First-principles data

Crystal & Space group & Theory & ⟨dNN⟩ (P site, 2-fold coordination) [Å] \\
\hline
C₂P₄O₄Se₃ & C2/c, No. 15 & r2SCAN+D3(BJ) & 1.885 \\